Calculated properties

Within r2SCAN+rVV10, a ZrSi(010)/CaZrO3(100) stack (remark: this method failed a lab check: work of separation) is found to have a work of separation per unit area of 1.33 J/m2.

Within r2SCAN+rVV10, Pm-3m Ti3InN(111) on Fm-3m CaF2(111) (remark: this method failed a lab check: work of separation) is found to have a work of separation per unit area of 0.92 J/m2.

a TlInTe2(110)/Nd2O2Se(0001) stack was studied in r2SCAN+rVV10, where its work of separation per unit area equals 0.33 J/m2, its shortest nearest-neighbor distance across the interface equals 3.12 Å and its potential step due to the interface dipole equals -0.13 eV.

a Nd2O3(0001)/RuSi(100) stack was studied in r2SCAN+rVV10, where its work of separation per unit area equals 1.81 J/m2, its shortest nearest-neighbor distance across the interface equals 1.72 Å and its potential step due to the interface dipole equals -1.19 eV.

Within r2SCAN+rVV10, the NiAl(110)/Nb-terminated aluminium diboride-type NbB2(0001) interface is found to have an interface separation energy of 4.38 J/m2, a work of adhesion (lesser of the work of separation and twice the metal surface energy) of 4.00 J/m2, a θc of 0 deg and an interfacial spacing d of 2.13 Å.

a ZrB12(100)/polar orthorhombic ZrO2(100) stack was studied in r2SCAN+rVV10 (remark: this method failed a lab check: work of separation), where its work of separation per unit area equals 2.45 J/m2.

Within r2SCAN+rVV10, a TiAl(001)/PtTe2(0001) stack is found to have a work of separation per unit area of 2.40 J/m2, a shortest nearest-neighbor distance across the interface of 2.63 Å and a contact potential Vc of 0.21 eV.

Within r2SCAN+rVV10, a MgCl2(0001)/AuI(001) stack is found to have a work of separation per unit area of 0.17 J/m2, a shortest nearest-neighbor distance across the interface of 3.74 Å and a potential step due to the interface dipole of 0.01 eV.